Compound; System; Functional; Remark; Result
the aqueous cleavage of the Si-O bond of SiF3-OSn(OH)3 (a cluster model of a silicate of Sn) by OH⁻; 3 further explicit waters, etchant at 1 mol/L, associative path; PBE0-D3(BJ)/SMD//B3LYP-D4; "this method missed its lab check; in ωB97M-V/SMD it lies below a neighboring minimum, so is no barrier from that side; includes the metal's uptake of water; the metal may hold too few waters; forms with a further bridge, which can be much lower, were left out"; Gibbs energy of the fourth transition state relative to the separated reactants (H transfer, 25 °C) -91.0 kJ/mol
the aqueous cleavage of the Zr-N bond of Zr(OH)3-NHZr(OH)3 (a cluster model of the oxidised surface of a nitride of Zr) by H2O2 (keeping its O-O bond); 3 further explicit waters, etchant at 1 mol/L, a path on which the metal first binds the new group; LC-ωPBE-D3(BJ)/SMD//B3LYP-D4; "this method missed its lab check; includes the metal's uptake of water; the metal may hold too few waters; forms with a further bridge, which can be much lower, were left out"; "Gibbs energy of the fourth transition state relative to the separated reactants (Zr-N breaks and H transfer, 25 °C) -108.6 kJ/mol; Gibbs energy of the product complex relative to the separated reactants (25 °C) -215.9 kJ/mol"
Ti–O bond cleavage in Ti(OH)3-OTi(OH)3 (a cluster model of TiO2) by H3PO4 in aqueous solution; with 1 additional explicit H₂O, etchant 1 mol/L, path beginning with the incoming ligand binding to the metal; PBE0-D3(BJ)/SMD//B3LYP-D4; "this method missed its lab check; in ωB97M-V/SMD it lies below a neighboring minimum, so is no barrier from that side; includes the metal's uptake of water; the metal may hold too few waters; forms with a further bridge, which can be much lower, were left out"; Gibbs energy of the fourth transition state relative to the separated reactants (Ti-O breaks, 25 °C) 9.1 kJ/mol
HF2⁻ attack on a VO(OH)2-OVO(OH)2 cluster representing V2O5 with V–O bond rupture in aqueous medium; with 3 extra explicit water molecules and 1 M etchant, route where the new group first attaches to the metal; r2SCAN-D4/SMD//B3LYP-D4; "this method missed its lab check; includes the metal's uptake of water; the metal may hold too few waters; forms with a further bridge, which can be much lower, were left out"; "Gibbs energy of the fourth transition state relative to the separated reactants (V-O breaks, 25 °C) 2.8 kJ/mol; Gibbs energy of the product complex relative to the separated reactants (25 °C) -17.3 kJ/mol"
aqueous reaction GeF3-NHGe(OH)3 + F⁻ (Ge–N cleavage, cluster model of an oxidized Ge nitride surface); explicit solvation by 3 further H2O, 1 mol dm⁻³ etchant, by an associative mechanism; r2SCAN-D4/SMD//B3LYP-D4; this method missed its lab check; "Gibbs energy of the fourth transition state relative to the separated reactants (Ge-N breaks, 25 °C) -60.2 kJ/mol; Gibbs energy of the product complex relative to the separated reactants (25 °C) -99.2 kJ/mol"
scission of the Si-O bond of SiF-O by H3PO4 in aqueous solution, at a corner of the Si6O9 prism cluster (a model of SiO2), on the edge joining its two triangular faces, with H on all other corners; explicit solvation by 3 further H2O, 1 mol dm⁻³ etchant, by an associative mechanism; r2SCAN-D4/SMD//B3LYP-D4; "this method missed its lab check; the vibrations don't confirm a saddle"; Gibbs energy of the fourth transition state relative to the separated reactants (Si-O breaks, 25 °C) 60.0 kJ/mol
OH⁻ attack on a SiF3-OSi(OH)3 cluster representing SiO2 with Si–O bond rupture in aqueous medium; explicit solvation by 6 further H2O, 1 mol dm⁻³ etchant, by an associative mechanism; ωB97M-V/C-PCM//B3LYP-D4; "this method missed its lab check; in ωB97M-V/SMD it lies below a neighboring minimum, so is no barrier from that side"; "Gibbs energy of the fourth transition state relative to the separated reactants (2 H transfers, 25 °C) -32.4 kJ/mol; Gibbs energy of the fifth transition state relative to the separated reactants (H transfer, 25 °C) -33.9 kJ/mol"